Simulation summary

At the r2SCAN meta-GGA level, rhombohedral IrLiNa₂Cl₆ in R3 shows a first-neighbor distance r(Ir–Cl) of 2.37 Å, a first-neighbor distance r(Li–Cl) of 2.52 Å and a first-neighbor distance r(Na–Cl) of 2.70 Å. At the r²SCAN+rVV10 level, monoclinic InBiCl₄ in C2/c shows a first-neighbor distance r(Bi–Cl) of 2.61 Å and a first-neighbor distance r(In–Cl) of 3.01 Å. According to r²SCAN+rVV10, ZrSbSe4 in C2/m has a first-neighbor distance r(Zr–Se) of 2.70 Å and a first-neighbor distance r(Sb–Se) of 2.75 Å. According to r²SCAN+rVV10, monoclinic Ag₃Te₂Se₄ in C2/m has a first-neighbor distance r(Te–Se) of 2.52 Å and a first-neighbor distance r(Ag–Se) of 2.60 Å. At the r2SCAN meta-GGA level, trigonal IrSc₂Sr₃O₉ in P3̄m1 shows a first-neighbor distance r(Ir–O) of 1.92 Å, a first-neighbor distance r(Sc–O) of 2.00 Å and a first-neighbor distance r(Sr–O) of 2.75 Å. At the r2SCAN meta-GGA level, tetragonal ZnRhNi₆ in P4/mmm shows a shortest Ni–Ni bond length of 2.50 Å, a first-neighbor distance r(Ni–Zn) of 2.50 Å and a first-neighbor distance r(Ni–Rh) of 2.52 Å. At the r2SCAN meta-GGA level, tetragonal CaKHF₂ in P4/mmm shows a first-neighbor distance r(Ca–F) of 2.21 Å, a first-neighbor distance r(Ca–H) of 2.21 Å and a first-neighbor distance r(K–F) of 3.12 Å. At the r2SCAN meta-GGA level, hexagonal In₂PdMg₆ in P6̄2m shows a first-neighbor distance r(Mg–Pd) of 2.68 Å and a first-neighbor distance r(Mg–In) of 3.03 Å. At the r²SCAN+rVV10 level, C12H19NO2 in Cc shows a first-neighbor distance r(H–O) of 0.98 Å, a first-neighbor distance r(C–H) of 1.09 Å, a first-neighbor distance r(C–O) of 1.24 Å and a first-neighbor distance r(C–N) of 1.34 Å. According to r2SCAN meta-GGA, trigonal Ga₆Ni₂Co in P3̄m1 has a first-neighbor distance r(Co–Ga) of 2.41 Å and a first-neighbor distance r(Ni–Ga) of 2.43 Å. According to r²SCAN+rVV10, monoclinic InCuNaBr₆ in C2 has a first-neighbor distance r(Cu–Br) of 2.43 Å, a first-neighbor distance r(In–Br) of 2.64 Å and a first-neighbor distance r(Na–Br) of 2.92 Å. At the r²SCAN+rVV10 level, monoclinic C₁₃H₁₄Cl₂N₄OZn in P2/c shows a first-neighbor distance r(Zn–Cl) of 2.24 Å. At the r2SCAN meta-GGA level, tetragonal Zn₄Pt₃RhSr₂ in P4̄m2 shows a first-neighbor distance r(Pt–Zn) of 2.52 Å, a first-neighbor distance r(Rh–Zn) of 2.52 Å and a first-neighbor distance r(Sr–Zn) of 3.27 Å. According to r2SCAN meta-GGA, ZnPdF5 in C2/c has a first-neighbor distance r(Zn–F) of 1.94 Å and a first-neighbor distance r(Pd–F) of 1.95 Å. According to r2SCAN meta-GGA, monoclinic NpCdSr₂O₆ in P2₁/c has a first-neighbor distance r(Np–O) of 2.06 Å, a first-neighbor distance r(Cd–O) of 2.29 Å and a first-neighbor distance r(Sr–O) of 2.50 Å. At the r2SCAN meta-GGA level, ThNbN3 in Cmcm shows a first-neighbor distance r(Nb–N) of 1.91 Å and a first-neighbor distance r(Th–N) of 2.44 Å. At the r2SCAN meta-GGA level, SrMg2Ag3 in P6/mmm shows a first-neighbor distance r(Mg–Ag) of 2.81 Å and a first-neighbor distance r(Sr–Mg) of 3.44 Å. According to r2SCAN meta-GGA, La3Ag7Si4 in C2/m has a first-neighbor distance r(Ag–Si) of 2.61 Å and a first-neighbor distance r(La–Si) of 3.15 Å. At the r²SCAN+U level, ilmenite-type MnNiO₃ shows a first-neighbor distance r(Mn–O) of 1.88 Å and a first-neighbor distance r(Ni–O) of 1.99 Å. At the r2SCAN meta-GGA level, monoclinic Tc₂Na₃O₆ in C2/m shows a first-neighbor distance r(Tc–O) of 1.98 Å and a first-neighbor distance r(Na–O) of 2.23 Å. According to r2SCAN meta-GGA, tetragonal Zn₅Y₄Ba in P4/mmm has a first-neighbor distance r(Y–Zn) of 3.01 Å and a first-neighbor distance r(Ba–Zn) of 3.52 Å. At the r²SCAN+rVV10 level, orthorhombic CHCuN₇ in P2₁2₁2₁ shows a first-neighbor distance r(C–H) of 1.08 Å, a shortest N–N bond length of 1.14 Å, a first-neighbor distance r(C–N) of 1.33 Å and a first-neighbor distance r(Cu–N) of 1.96 Å. At the r²SCAN+U level, orthorhombic Cr₂BiCaO₆ in Pmn2₁ shows a first-neighbor distance r(Cr–O) of 1.95 Å, a first-neighbor distance r(Bi–O) of 2.29 Å and a first-neighbor distance r(Ca–O) of 2.31 Å. At the r²SCAN+U+rVV10 level, orthorhombic CrRb₂BrCl₃ in Aea2 shows a first-neighbor distance r(Cr–Cl) of 2.39 Å, a first-neighbor distance r(Cr–Br) of 2.61 Å, a first-neighbor distance r(Rb–Cl) of 3.32 Å and a first-neighbor distance r(Rb–Br) of 3.33 Å.